Computed values

With PBEsol, we obtain for InAlNSb (11-20) [P3m1] (7.8 Å thin film) a surface energy of 0.2 J/m². Calculations on Cd2ZnTe3 (11-20) [P3m1] (9.2 Å thin film) with bond-order (force field) yield a surface energy of 0.6 J/m². With PBEsol, we obtain for SrCu2Sb2 (110) [P4/nmm] (9.0 Å thin film) a surface energy of 0.7 J/m². Calculations on FeB-type HfSi (001) (7.9 Å thin film) with PBE yield a surface energy of 2.3 J/m². Calculations on L21 TiCo2Sn (110) (4.2 Å thin film) with PBEsol yield a surface energy of 1.7 J/m². With r2SCAN, we obtain for α-Bi2O3 (010) (8.1 Å thin film) a surface energy of 0.3 J/m². Calculations on Cd2SSe (11-20) [R-3m] (7.9 Å thin film) with LDA (remark: doubtful: it includes the strain energy of another functional's geometry) yield a surface energy of 0.8 J/m². With MACE-MPA-0 (machine-learned potential), we obtain for the (100) surface of Cu3Se2 [P-421m] (6.2 Å film) a surface energy of 0.9 J/m². Calculations on AuCu3-type ScIn3 (111) (5.1 Å thin film) with PET-OMat-S (machine-learned potential) yield a surface energy of 0.6 J/m². With WC, we obtain for Mn (110) [Fm-3m] (12.4 Å thin film) (remark: doubtful: it includes the strain energy of another functional's geometry) a surface energy of 3.3 J/m². With RPBE, we obtain for the (010) surface of PtNiGe2 [Pmn21] (16.7 Å film) (remark: doubtful: it includes the strain energy of another functional's geometry) a surface energy of 1.4 J/m². With SevenNet-l3i5 (machine-learned potential), we obtain for hcp Ag (10-10) (7.4 Å thin film) a surface energy of 0.7 J/m². Experimentally, Ag (Fm-3m) has a mean surface energy of 1.14 J/m² (crystal-vapor). Calculations on Mn2STe (11-20) [R3m] (4.2 Å thin film) with PET-OMat-S (machine-learned potential) yield a surface energy of 0.3 J/m². Calculations on MgGeO3 ilmenite (11-20) (7.4 Å thin film) with PBE (remark: doubtful: it includes the strain energy of another functional's geometry) yield a surface energy of 1.2 J/m². With PBE, we obtain for the (110) surface of B2 NiAl [Pm-3m] (12.0 Å film) (remark: doubtful: it includes the strain energy of another functional's geometry) a surface energy of 1.5 J/m². Calculations on TiWGa6 (010) [C2/m] (5.7 Å thin film) with r2SCAN (remark: doubtful: it includes the strain energy of another functional's geometry) yield a surface energy of 1.5 J/m². With MS2, we obtain for hexagonal WSi2 (0001) [P6_222] (6.6 Å thin film) (remark: doubtful: it includes the strain energy of another functional's geometry) a surface energy of 2.3 J/m². With PET-OMat-S (machine-learned potential), we obtain for MoGeSi (010) [P2_1/m] (6.8 Å thin film) a surface energy of 1.8 J/m². Calculations on Pt3Cu (110) [Pmmm] (6.8 Å thin film) with WC (remark: doubtful: it includes the strain energy of another functional's geometry) yield a surface energy of 2.0 J/m². With r2SCAN, we obtain for Y2BiO2 (100) [I4/mmm] (9.7 Å thin film) a surface energy of 1.0 J/m². Calculations on the (100) surface of Zn2BVAs4 [I-4] (5.3 Å film) with PBEsol yield a surface energy of 0.6 J/m². Calculations on Na2SO4-V (001) (12.3 Å thin film) with WC (remark: doubtful: it includes the strain energy of another functional's geometry) yield a surface energy of 0.4 J/m². Calculations on MoSi2-type Cr2Al (100) (5.8 Å thin film) with PET-OMat-S (machine-learned potential) yield a surface energy of 2.6 J/m². Calculations on CaMgGe2Si2 (11-20) [R3m] (7.7 Å thin film) with PBE (remark: doubtful: it includes the strain energy of another functional's geometry) yield a surface energy of 0.8 J/m².